DFT results

Formula, Case, Theory, Remark, ⁷¹Ga C_Q [MHz], Asymmetry ηQ of the quadrupole coupling tensor
low-density amorphous InGaZnO4 (5.53 g/cm³), "Ga atom (bonded to 4 O; to 5 O without the defect; 2.28 Å from the defect) at an O vacancy (charge +2; the missing O was bonded to 2 Ga and 2 Zn; nearest metals Zn at 2.1 Å, Ga at 2.3 Å, Ga at 2.4 Å, Zn at 2.4 Å and Ga at 2.9 Å)", r²SCAN, such values missed their lab check; a learned potential made the glass, 30.9, 0.32